formula; system; functional; remark; ¹⁷O quadrupole coupling constant (C_Q) [MHz]
InGaZnO4 in the amorphous phase; "O atom (bonded to 1 In, 1 Ga and 2 Zn; 3.73 Å from the defect) at an O vacancy holding one H (charge +1; as H on metal; the missing O was bonded to 2 In and 1 Zn; nearest metals In at 2.1 Å, In at 2.1 Å, Zn at 2.3 Å, Ga at 2.9 Å and Zn at 3.1 Å)"; LAK on r2SCAN geometries; "such values missed their lab check; a learned potential made the glass; the structure isn't a minimum in HSE06"; 1.59